Calculated properties

Within r2SCAN on r2SCAN+rVV10 geometries, a T-phase (P42/nmc) Hf0.5Zr0.5O2 (001) film with 6 layers of metal ions and vacuum on both sides (indexed on a 3.6 × 3.6 × 5.2 Å cell, Hf and Zr in alternate planes, bare) (remark: not checked against measurements; it may have no barrier to the lower form; only metastable) is found to have a γ_surf (mean of both faces) of 1.43 J m-2, an energy with respect to the bulk monoclinic (P21/c) phase of 494.1 meV per cation and an absolute vacuum-level difference between the two surfaces of 0.00 eV.